* Mg3SeS2 (P-3m1): r2SCAN formation energy -1.59 eV atom⁻¹
* MgV2O4 (I41/a): r²SCAN+U formation energy -2.70 eV atom⁻¹
* Li2MgSi (P-43m): HSE06 formation energy -0.28 eV atom⁻¹
* In2SbAs (P-4m2): HSEsol formation energy -0.25 eV atom⁻¹
* Ca2Zn7Ga (Amm2): r2SCAN formation energy -0.29 eV atom⁻¹
* vanadyl arsenate (Cc): r2SCAN formation energy -1.86 eV atom⁻¹
* C15 YFe2: r2SCAN formation energy 0.04 eV atom⁻¹
* Hf2Te (P63/mmc): r2SCAN formation energy -0.50 eV atom⁻¹
* Hf2Cr3Si (P63/mmc): r2SCAN formation energy -0.22 eV atom⁻¹
* Th2Ge3Sb (Amm2): r2SCAN formation energy -0.74 eV atom⁻¹
* Y8InS4 (I4/m): r2SCAN formation energy -1.46 eV atom⁻¹
* strontium tantalum gallium silicate (P321): r2SCAN formation energy -2.92 eV atom⁻¹
* GaPbSb (I4mm): r²SCAN+rVV10 formation energy 0.13 eV atom⁻¹
* Li6ZnGe2 (P3m1): r2SCAN formation energy -0.34 eV atom⁻¹
* Hf4GaC2 (P63/mmc): r2SCAN formation energy -0.81 eV atom⁻¹
* Ca2FeO3Cl (P4/nmm): r2SCAN formation energy -2.61 eV atom⁻¹